Calculated properties

With r2SCAN+rVV10, we obtain for orthorhombic Ba2Pb (#62) a density of 6.06 g/cm³, an energy above competing phases of -92 meV/atom and a cohesive energy of 3.27 eV/atom. With r²SCAN, we obtain for monoclinic Mo2Al3Si (#5) a shear modulus of 90 GPa and a Young's modulus of 231 GPa. Calculations on hexagonal Cr2O3 (#182) with r2SCAN+U yield a magnetic moment of 0.00 μB/atom. With r²SCAN, we obtain for Ag7ZrF15 (Cm) a calculated band gap of 0.42 eV. With GGA-PBE, we obtain for PbB2O3F2 (P31m) a volume of 11.1 Å³/atom. Calculations on orthorhombic Mn9Al (#20) with r²SCAN yield a volume of 13.9 Å³/atom. Calculations on Ca3CSb (Pm-3m) with GGA-PBE yield a magnetic moment of 0.00 μB/atom. Calculations on tetragonal Hf2OsIr5 (#139) with r²SCAN yield a magnetic moment of 0.00 μB/atom. Calculations on CuSc2InS4 (Cmcm) with r2SCAN+rVV10 yield a volume of 19.8 Å³/atom. Calculations on RbSc2O3F (P21/m) with r2SCAN+rVV10 yield a formation energy of -3.48 eV/atom. With r2SCAN+rVV10, we obtain for cubic CsPbCl3 (#198) a formation energy of -1.77 eV/atom. Calculations on tetragonal MgTiNi2Sb2 (#122) with r²SCAN yield a volume of 17.6 Å³/atom. With r2SCAN+rVV10, we obtain for 2H-PbI2 a density of 6.03 g/cm³, an energy above competing phases of -732 meV/atom and a cohesive energy of 2.74 eV/atom. When it is measured, the density is 6.2 g/cm³ (hexagonal, layered) and the cohesive energy is 139.7 kcal/mol, or 2.019 eV per atom. With HSE, we obtain for monoclinic IrTe2Cl (#14) a calculated band gap of 1.59 eV. Calculations on orthorhombic CrNbO4 (#65) with r2SCAN+rVV10 yield a magnetic moment of 0.00 μB/atom. Calculations on monoclinic Rb2Ti5O8N2 (#8) with HSE yield a calculated least direct gap of 3.44 eV. With r2SCAN+rVV10, we obtain for triclinic PbC6ClF (#2) a bulk modulus of 83 GPa. With HSE, we obtain for tetragonal CuGaI4 (#82) a calculated least direct gap of 2.91 eV. Calculations on orthorhombic CsAlH2 (#63) with an optimally tuned hybrid with spin-orbit coupling yield a calculated band gap of 1.90 eV. With r²SCAN, we obtain for rhombohedral CaZnO2 (#166) a density of 4.95 g/cm³ and an energy above competing phases of 100 meV/atom. Calculations on tetragonal BaNi3P (#107) with r2SCAN+rVV10 (remark: the magnetic order is undecided) yield a magnetic moment of 0.10 μB/atom. With r²SCAN, we obtain for Cu2ZnGa2S5 (C2221) a volume of 18.8 Å³/atom. Calculations on tetragonal Co2O(PO4) (#141) with r2SCAN+U yield a volume of 10.8 Å³/atom. Calculations on rhombohedral Bi2FeAlO6 (#146) with GGA-PBE yield a largest atomic moment of 3.68 μB, a magnetisation of 0.00 T and a lead of parallel spins over the best other order of -29 meV per magnetic atom. Calculations on ThSnF6 (P3) (compare: mixture) with PBEsol against the same mixture yield an energy in PBEsol above the mixture of its competing phases of 26 meV per atom. With r²SCAN, we obtain for WMoB4 (P-6m2) a formation energy of -0.39 eV/atom. With r2SCAN+rVV10, we obtain for monoclinic ScTh2PSe4 (#15) a bulk modulus of 75 GPa. With r2SCAN+U, we obtain for tavorite LiFe(SO4)F (P-1) a spin polarisation of a current along its best direction of 0.0 %, a largest altermagnetic splitting of 0.00 eV and a mean altermagnetic splitting of 0.000 eV. With r2SCANh, we obtain for Lu3Ta2O9(OH) (P21/c) a formation energy of -3.35 eV/atom. Calculations on orthorhombic FeAl3O6 (#33) with r2SCAN+U yield a magnetic moment of 0.00 μB/atom. Calculations on orthorhombic CaPtCd2 (#63) with r²SCAN yield a magnetic moment of 0.00 μB/atom. Calculations on Rb2FeI4 (P-1) with r2SCAN+U+rVV10 yield a magnetic moment of 0.00 μB/atom.